* free-standing ($\bar{1}$11) slab of monoclinic (P21/c) Hf$_{0.5}$Zr$_{0.5}$O$_{2}$ with 6 cation layers, Hf and Zr in alternate planes, with 2 H2O taken up on each face, doped with 1 La for Hf and 1 interstitial H per 44 Å² cell, dopants in the outermost cation layer at the face with the higher vacuum level before doping: PBEsol on r2SCAN+rVV10 geometries (remark: the same calculation in r2SCAN+rVV10 missed its lab check) segregation energy relative to the film center (negative if favorable) -1.371 eV per La
* a free-standing (-111) film of 6 cation layers cut from monoclinic (P21/c) HfO2, 2×1 cell, bare, doped with 2 La for Hf and 1 O vacancy per 87 Å² cell, dopants in the second cation layer: LDA on r2SCAN+rVV10 geometries (remark: the same calculation in r2SCAN+rVV10 missed its lab check) segregation energy relative to the film center (negative if favorable) -0.213 eV per La